Calculated properties

Within optB88-vdW//rev-vdW-DF2, the reaction Rh(acac)(CO)2* + O* → Rh(CH3C(O)CHC(CH2)O)(CO)2* + OH* on Rh(211) precovered with 7.9 O per nm² (1.78 nm² cell, acac: acetylacetonate) (remark: the same calculation in rev-vdW-DF2 missed its lab check on clean surfaces' barriers; the surface itself rearranges; the layer rearranges into a higher form than its reference, and a lower one may exist; the barrier may be too high, as the path starts above the reactants' lowest state) is found to have an activation barrier from the separately adsorbed reactants of 1.80 eV.
the reaction of adsorbed hfac with adsorbed N2H4 to give adsorbed Hhfac and adsorbed NH2NH on Ir(100) (Hhfac: hexafluoroacetylacetone (enol), hfac: hexafluoroacetylacetonate) was studied in RPBE//rev-vdW-DF2, where its activation barrier from the separately adsorbed reactants equals 0.59 eV.